amorphous InGaZnO4, O atom (bonded to 3 In and 1 Zn; 3.56 Å from the defect) (the higher in coupling of 2 such) at interstitial H (charge -1; as H on metal; nearest metals In at 1.7 Å, Ga at 1.9 Å, Ga at 2.9 Å, In at 3.4 Å and In at 3.5 Å)
functional: LAK on r²SCAN geometries
remark: such values missed their lab check; a learned potential made the glass; usually not the lowest form at this charge
oxygen-17 quadrupolar coupling C_Q: 2.94 MHz